Simulation summary

Calculations on the (001) surface plane of orthorhombic Ga1 Mg2 Pt2 (Immm) with the study of adsorption in BEEF-vdW (on RPBE's structures) yield a standard deviation of the hydrogen adsorption energy over the BEEF-vdW ensemble of 0.10 eV, a BEEF-vdW ensemble standard deviation of the CO adsorption energy of 0.11 eV and a BEEF-vdW ensemble uncertainty in the adsorption energy difference between H and CO of 0.17 eV. Calculations on the (0001) surface plane of rhombohedral Ga2 O7 Sb2 Sr1 (R32) with r²SCAN+rVV10 (remark: may be polar) yield a surface formation energy of 1.87 J m⁻². With r2SCAN, we obtain for rhombohedral As3 Y4 (R-3m) a crystallographic density Dx of 5.13 g/cm3, a decomposition energy ΔEd (compound minus competing phases) of 50 meV atom⁻¹, a cohesive energy of the solid of 5.09 eV per atom and a DOS(EF) of 0.39 per eV per atom. Calculations on monoclinic B4 Co3 Mn1 (Pm) with r2SCAN yield a surface energy of the most stable facet and termination of 2.73 J m⁻². Calculations on Lu2Ru2O7 (Fd-3m) (u: 6.0, double counting: following, kelvin: 600) with PBEsol+DMFT at 600 K with U = 6 eV, paramagnetic yield a calculated paramagnetic-phase band gap from dynamical mean-field theory of 0.0 eV, a max. long-lived local moment mz (DMFT, PM phase) of 1.74 Bohr magnetons and a largest equal-time local moment along one axis in DMFT of 2.11 Bohr magnetons. With r2SCAN, we obtain for the (22-1) surface of Ca2CoRu3B4 (C2) (no spin) a surface formation energy of 1.66 J m⁻². With r²SCAN+rVV10, we obtain for monoclinic Bi1 Ru1 Te1 (P21/c) a V/N of 23.4 A^3/atom. Calculations on the (101) surface plane of α-Cs2MoO4 with r²SCAN+rVV10 yield a surface formation energy of 0.31 J m⁻². Calculations on the (11-20) surface of Fe2Co3Ge (P-3m1) (slab: large) with r2SCAN yield an energy of adsorption of H2O (r²SCAN meta-GGA) of -0.52 eV, an energy of adsorption of NH3 (r²SCAN meta-GGA) of -0.85 eV and a r²SCAN relative adsorption energy ΔΔE_ads(H2O − NH3) of 0.33 eV. With r2SCAN, we obtain for tetragonal Cu1 Ni1 Ti1 (P4/nmm) a calculated Eg of 0.00 eV. With r²SCAN+rVV10, we obtain for YSb3Se6 (P21/m) a V/N of 26.9 A^3/atom. With r²SCAN+rVV10, we obtain for triclinic Al3 Ca3 N5 (P-1) a crystallographic density Dx of 3.13 g/cm3, a decomposition energy ΔEd (compound minus competing phases) of -4 meV atom⁻¹ and a cohesive energy of the solid of 5.25 eV per atom.